DFT results

tetragonal Pd4AuGaP in No. 123 by HSE06 => volume per atom 15.2 Å³/atom